gaseous Mo(iPrCp)H2 (name: dihydrido(isopropylcyclopentadienyl)molybdenum) was studied in ωB97M-V//ωB97X-D3(BJ) (remark: not checked against measurements; a ground state's spin is unsure), where its adiabatic EA equals 1.10 eV and its first VDE of the corresponding monoanion equals 1.27 eV.